Calculated properties

Formula & Symmetry & Functional & Formation energy from the elements [eV atom⁻¹] \\
\hline
NaCeS$_2$ & No. 166 & DFT-HSE06 & -2.2 \\